{"formula": "SrMg", "sg": "Pmma", "xc": "r²SCAN", "atomic volume [Å3/atom]": 37.0}
{"formula": "PbWO5 (lead tungsten oxide)", "sg": "Cm", "xc": "r²SCAN", "atomic volume [Å3/atom]": 15.2}
{"formula": "Mg3Zn3S2Te3Se", "sg": "Cm", "case": "under uniaxial strain of -1% in the [010] direction", "xc": "GAM", "atomic volume [Å3/atom]": 27.9}
{"formula": "MgCd3Zn2S6 (magnesium cadmium zinc sulfide)", "sg": "P3m1", "xc": "GGA-PBEsol", "atomic volume [Å3/atom]": 22.5}